DFT results

| Formula | Symmetry | System | Functional | Remark | Result |
|---|---|---|---|---|---|
| GaN | - | Mn replacing Ga (Mn_{Ga}), spin magnetic moments of 3 and 4 μB in charge states +1 and 0, respectively | HISS | such values missed their lab check | relaxation energy (charge +1, from the geometry of charge 0) 0.59 eV; Huang Rhys factor (charge +1, from the geometry of charge 0) 11; effective phonon energy (charge +1, along the +1/0 configuration coordinate) 49 meV; relaxation energy (charge 0, from the geometry of charge +1) 0.75 eV; Huang Rhys factor (charge 0, from the geometry of charge +1) 13; effective phonon energy (charge 0, along the +1/0 configuration coordinate) 52 meV |
| IrF3 adsorbed on Si-terminated IrSi(011) (axes b < a < c) | - | - | r2SCAN+rVV10//rev-vdW-DF2 | the same calculation in rev-vdW-DF2 missed its lab check; some starts fell apart, so it may be short-lived | adsorption energy (negative if bound) -5.50 eV; formation energy (against Ir(s), HF(g) and H2(g)) -0.02 eV |
| Si-terminated CoSi2(111) with one Co atom 3.8 Å below the surface replaced by Sb | - | - | rev-vdW-DF2 | this method missed its lab check on pure metals; the thin clean slab is slightly more stable with its upper planes slid; metastable, as a structure with a displaced host atom lies lower | substitution energy (Sb taken from gaseous SbH3 minus 3/2 H2, Co returned to ferromagnetic solid Co) 2.25 eV |
| cubic BAs | - | F diffusing interstitially, path: the lowest for long-range travel, charge -1 | r2SCAN | not checked against measurements | migration barrier 0.84 eV |
| a-HfO2 (6.7 OH/nm²) | - | reaction OH* + BuSH → SBu* + H2O (BuSH = butanethiol), simulation cell cross-section 1.19 nm² | r2SCAN+rVV10 | one patch of a glass that a learned potential made | Bader charge of the reacting O atom at the transition state -1.23 e; Bader charge of the reacting S atom at the transition state -0.54 e; Bader charge of the reacting H atom at the transition state 0.48 e |
| the gas-phase dissociative electron attachment e⁻ + Hf(NH2)4 → Hf(NH2)3⁻ + NH2 | - | - | B2GP-PLYP-D3(BJ)//ωB97X-D3(BJ) | not checked against measurements | thermochemical threshold energy at 0 K 4.28 eV |
| hydrogen interstitial defect in amorphous In-Ga-Zn oxide of metal composition In:Ga:Zn = 3:1:1 | - | 168-atom supercell, sample 4 | HISS + transition-state theory with r2SCAN prefactors | a learned potential made the glass; the activation energy is too high, to judge by measurements; the highest saddle's energy is only estimated | activation energy of the defect's diffusivity (charge +1, 100 to 400 °C) 1.10 eV; log10 of the diffusivity's Arrhenius prefactor in cm²/s (charge +1, 100 to 400 °C) -1.6 |
| hexafluoroacetylacetone (enol) adsorbed on amorphous Al2O3 with 7.2 OH per nm² | - | adsorbed without dissociation, 0.90/nm² | r2SCAN+rVV10 | one small patch, and a learned potential made the glass; the surface is metastable, as it has a lower form | shortest bond from adsorbate O to surface Al 1.91 Å; shortest hydrogen bond (O-H···O, from the adsorbate's H to the acceptor) 1.44 Å; largest change in O-H bond length on adsorption 0.046 Å; largest change in C-C bond length on adsorption -0.039 Å; largest change in C-F bond length on adsorption 0.039 Å |
| amorphous gallium zinc oxide with an atomic Ga:Zn ratio of 5:1 | - | Ga atom (neighbours O at 1.89, 1.91, 1.92, 1.93 and 2.13 Å; nearest metal Zn at 2.78 Å; 4.65 Å from the defect) at an O vacancy (charge +1; the missing O was bonded to 3 Ga; nearest metals Ga at 1.8 Å, Ga at 2.0 Å, Ga at 2.3 Å, Ga at 3.2 Å and Ga at 3.7 Å) | LAK on r2SCAN geometries | a learned potential made the glass; this form is never the stable one in HSE06 | net s spin on the atom (in its PAW sphere) 0.003 electrons; net p spin on the atom (in its PAW sphere) 0.003 electrons; net d spin on the atom (in its PAW sphere) 0.001 electrons |
| Mg substituting for one W atom at a depth of 3.1 Å in W(100) | - | - | rev-vdW-DF2 | this method missed its lab check on pure metals | substitution energy (Mg taken from solid Mg, W returned to solid W) 1.19 eV; segregation energy (from the like site 4.6 Å deep, negative if this site is favored) -0.46 eV |
| gas-phase dissociative ionization e⁻ + YMe2(OH) → YMe2 + OH⁺ + 2 e⁻ | - | - | B2GP-PLYP-D3(BJ)//ωB97X-D3(BJ) | not checked against measurements | thermochemical threshold energy at 0 K 18.34 eV |
| CHCCHCHCHO on Mo(110) | - | - | rev-vdW-DF2 | - | zero-point energy change on adsorption 0 eV; net Bader charge on the adsorbate -2.10 e; work function change on adsorption (one adsorbate per 1.12 nm²) -0.55 eV; highest harmonic wavenumber of the adsorbate 3076 cm-1 |
| SiC | P6_3mc | vacant Si site at the Si-core 30° Shockley partial on the (0001) plane, 4H polytype, Burgers vector 1/3⟨1-100⟩, line along ⟨11-20⟩, glide plane (0001), core structure: glide set, with its core atoms paired along the line, one defect per 12.3 Å of line | r2SCAN | not checked against measurements; a neighbour fills the vacancy at the core or in the bulk | transition level above the bulk valence band (+2/+1, at the core) 0.71 eV; transition level above the bulk valence band (+1/0, at the core) 1.11 eV; transition level above the bulk valence band (0/-1, at the core) 1.30 eV; transition level above the bulk valence band (-1/-2, at the core) 1.99 eV; transition level above the bulk valence band (+2/+1, in the bulk) 0.93 eV; transition level above the bulk valence band (+1/-1, in the bulk) 1.42 eV |
| NO on Ru(10-11) | - | - | rev-vdW-DF2 | - | shortest bond from adsorbate N to surface Ru 1.96 Å; shortest bond from adsorbate O to surface Ru 2.14 Å; N-O bond length within the adsorbate 1.38 Å |
| parallel bilayer WS2 on the sliding pathway with initial state AbA BcB and final state AbA CaC | - | 1 GPa pressure applied perpendicular to the layers, first letter is the lowest site, anion sites in capitals | LDA | the same calculation in r2SCAN+rVV10 missed its lab check | width of a shear domain wall (Frenkel-Kontorova model) 3.32 nm |
| one adsorbed Mo atom on a (111)-oriented Ir substrate compressed by 1.5% along both in-plane directions | - | - | transition-state theory on RPBE with r2SCAN+rVV10's prefactor | not checked against measurements | rate per path of hopping in the easiest direction (25 °C) 7300 s⁻¹; rate per path of hopping in the easiest direction (100 °C) 410000 s⁻¹; rate per path of hopping in the easiest direction (250 °C) 4e+07 s⁻¹; rate per path of hopping in the easiest direction (400 °C) 5.1e+08 s⁻¹ |